Computed values

With ωB97M(2)//PBE0-D3(BJ), we obtain for the gas-phase reaction CH3CHCHC(CH3)O → CH3C(O)CHCHCH2 + H (remark: not checked against measurements) a ΔH_298K of reaction of 357.6 kJ mol⁻¹. With CCSD(T)//PBE0-D3(BJ), we obtain for the gas-phase reaction SiH2Br2 → SiHBr2 + H (remark: not checked against measurements) a ΔH_298K of reaction of 377.3 kJ mol⁻¹. With PBE0-D3(BJ), we obtain for the gas-phase reaction Pt(CH2CHCH2)2 → Pt(CH2CHCH2) + CH2CHCH2 (remark: not checked against measurements) a ΔH_298K of reaction of 389.0 kJ mol⁻¹ and an entropy of reaction at 298 K and 1 bar of 218 J/(mol K). With ωB97M(2)//PBE0-D3(BJ), we obtain for the gas-phase reaction B(iBu)Cl2 → BHCl2 + Me2C=CH2 (remark: not checked against measurements) a ΔH_298K for the reaction of 126.9 kJ mol⁻¹. Calculations on the gas-phase reaction SiH2Cl2 + HCOOH → SiH2ClOCHO + HCl with ωB97M-V//ωB97X-D3(BJ) yield a 298 K reaction enthalpy of 4.2 kJ mol⁻¹, a reaction Gibbs free energy (T = 100 °C, p = 1 bar) of 10.9 kJ mol⁻¹, a reaction Gibbs free energy (T = 200 °C, p = 1 bar) of 12.8 kJ mol⁻¹, a reaction Gibbs free energy (T = 300 °C, p = 1 bar) of 14.6 kJ mol⁻¹ and a reaction Gibbs free energy (T = 400 °C, p = 1 bar) of 16.3 kJ mol⁻¹. Calculations on the gas-phase reaction Al(CH3CH(CH3)O)(CH3)2 → Al(CH3)3 + CH3CHO with r2SCAN-D4//PBE0-D3(BJ) (remark: not checked against measurements) yield a ΔH_298K of reaction of 179.0 kJ mol⁻¹. Calculations on the gas-phase reaction CH3CH2OH + Si(NH2)4 → NH3 + Si(NH2)3(OCH2CH3) (second reactant: a molecular model of an amino group; surface modeled: silicon nitride) with CCSD(T)//ωB97X-D3(BJ) (remark: not checked against measurements) yield a 298 K reaction enthalpy of -48.7 kJ mol⁻¹. Calculations on the gas-phase ligand-exchange reaction TiI4 + TiCl4 → TiClI3 + TiCl3I with ωB97M-V//ωB97X-D3(BJ) (remark: not checked against measurements) yield a 298 K reaction enthalpy of 0.5 kJ mol⁻¹, a reaction Gibbs free energy (T = 100 °C, p = 1 bar) of -9.7 kJ mol⁻¹, a reaction Gibbs free energy (T = 200 °C, p = 1 bar) of -12.5 kJ mol⁻¹, a reaction Gibbs free energy (T = 300 °C, p = 1 bar) of -15.3 kJ mol⁻¹ and a reaction Gibbs free energy (T = 400 °C, p = 1 bar) of -18.1 kJ mol⁻¹. With ωB97M(2)//PBE0-D3(BJ), we obtain for the gas-phase reaction CH3N(CH3)CH2CH2NCH2 → HN(CH3)2 + CH2CHNCH2 (remark: not checked against measurements) a ΔH_298K of reaction of 67.9 kJ mol⁻¹. With CCSD(T)//PBE0-D3(BJ), we obtain for the gas-phase reaction SiBr2 → SiBr + Br a ΔH_298K of reaction of 354.9 kJ mol⁻¹. With r2SCAN-D4//PBE0-D3(BJ), we obtain for the gas-phase reaction Ir(allyl)(CO)2 + NH3 → Ir(NH2)(CO)2 + propene (remark: not checked against measurements) a ΔH_298K for the reaction of 65.7 kJ mol⁻¹. With ωB97M-V//ωB97X-D3(BJ) (ωB97X-V for some structures), we obtain for the oxidative addition Ru(C6H6)(g) + SiH4(g) → RuH(C6H6)(SiH3)(g) (remark: this method missed its lab check on transition metals' reaction enthalpies) a 298 K reaction enthalpy of -166.5 kJ mol⁻¹, a reaction Gibbs free energy (T = 100 °C, p = 1 bar) of -115.7 kJ mol⁻¹, a reaction Gibbs free energy (T = 200 °C, p = 1 bar) of -101.6 kJ mol⁻¹, a reaction Gibbs free energy (T = 300 °C, p = 1 bar) of -87.5 kJ mol⁻¹ and a reaction Gibbs free energy (T = 400 °C, p = 1 bar) of -73.6 kJ mol⁻¹.